DFT results

initially bare Al(111), then modified (added Br: 4.8 per nm²), recoil ejection of AlBr2 from the surface, kick along the outward normal to the group AlBr2 as a whole, which has 1 Al-Al and 1 Al-Br bonds to the surface and whose Al lies 0.98 Å below the highest atom, 0.83 nm² cell at 0 K, one trajectory after a recoil of 4.764 eV, the departing fragment being the kicked atoms with any ligands that hung on them, less any that have broken away
functional: r2SCAN molecular dynamics
sum of the atomic-sphere magnetic moments of the departing fragment at 23.44 fs: 0.00 μB
sum of the atomic-sphere magnetic moments of the departing fragment at 50.71 fs: 0.00 μB
sum of the atomic-sphere magnetic moments of the departing fragment at 77.98 fs: 0.00 μB
sum of the atomic-sphere magnetic moments of the departing fragment at 105.25 fs: 0.00 μB
sum of the atomic-sphere magnetic moments of the departing fragment at 144.21 fs: 0.00 μB
sum of the atomic-sphere magnetic moments of the departing fragment at 194.86 fs: 0.00 μB

monoclinic HfO2(-111), initially bare, with O replaced by 2 F at 5.3 per nm², recoil ejection of HfF from the surface, outward normal recoil of the entire HfF group, E = 20.54 eV (3 Hf-O + 4 Hf-F bonds to the substrate, Hf depth 1.86 Å from the topmost atom), 1.31 nm² lateral cell, 0 K, 1 trajectory, ejected fragment = kicked atoms + ligands carried along − any that split off
functional: r2SCAN molecular dynamics
remark: may be off, as the trajectory didn't conserve energy well
sum of the atomic-sphere magnetic moments of the departing fragment at 13.13 fs: 0.00 μB
sum of the atomic-sphere magnetic moments of the departing fragment at 23.66 fs: 0.00 μB
sum of the atomic-sphere magnetic moments of the departing fragment at 37.04 fs: 0.00 μB
sum of the atomic-sphere magnetic moments of the departing fragment at 51.36 fs: 0.00 μB
sum of the atomic-sphere magnetic moments of the departing fragment at 68.49 fs: 0.00 μB
sum of the atomic-sphere magnetic moments of the departing fragment at 88.5 fs: 0.00 μB

initially bare Ge(100), with buckled dimers (p(2×2)), then modified (added O: 3.1 per nm²), recoil ejection of Ge from the surface, kick along the outward normal to the Ge atom, which has 1 Ge-Ge and 3 Ge-O bonds to the surface and is outermost, 1.28 nm² cell at 0 K, one trajectory after a recoil of 4.322 eV, the departing fragment being the kicked atoms with any ligands that hung on them, less any that have broken away
functional: r2SCAN molecular dynamics
remark: may be off, as the trajectory didn't conserve energy well
sum of the atomic-sphere magnetic moments of the departing fragment at 235.39 fs: 0.00 μB

amorphous InGaZnO4 bearing OH, reconstructed and then loaded with 0.9 HF per square nanometre, recoil ejection of GaF from the surface, one trajectory at 0 K in a 1.16 nm² cell, GaF recoiling as a unit along the outward normal with 13.96 eV, with 4 Ga-O bonds to the surface and Ga 1.70 Å under the highest atom, departing fragment: kicked atoms with clinging ligands, less any broken away
functional: r2SCAN molecular dynamics
remark: a learned potential made the glass
sum of the atomic-sphere magnetic moments of the departing fragment at 10.3 fs: 0.00 μB
sum of the atomic-sphere magnetic moments of the departing fragment at 19.3 fs: 0.00 μB
sum of the atomic-sphere magnetic moments of the departing fragment at 31.3 fs: 0.00 μB
sum of the atomic-sphere magnetic moments of the departing fragment at 43.3 fs: 0.00 μB
sum of the atomic-sphere magnetic moments of the departing fragment at 58.3 fs: 0.00 μB
sum of the atomic-sphere magnetic moments of the departing fragment at 76.3 fs: 0.00 μB

fluorinated α-Al2O3(1-102), with 8.2 terminal F and 8.2 bridging F per nm², recoil ejection of AlF from the surface, kick along the outward normal to the group AlF as a whole with ligands that it shared with its neighbours, which has 5 Al-O and 2 F-Al bonds to the surface and whose Al lies 3.19 Å below the highest atom, 1.22 nm² cell at 0 K, one trajectory after a recoil of 21.16 eV, the departing fragment being the kicked atoms with any ligands that hung on them, less any that have broken away
functional: r2SCAN molecular dynamics
sum of the atomic-sphere magnetic moments of the departing fragment at 5.82 fs: 0.00 μB
sum of the atomic-sphere magnetic moments of the departing fragment at 12.35 fs: 0.00 μB
sum of the atomic-sphere magnetic moments of the departing fragment at 20 fs: 0.00 μB
sum of the atomic-sphere magnetic moments of the departing fragment at 28.07 fs: 0.00 μB
sum of the atomic-sphere magnetic moments of the departing fragment at 37.5 fs: 0.00 μB
sum of the atomic-sphere magnetic moments of the departing fragment at 47.71 fs: 0.00 μB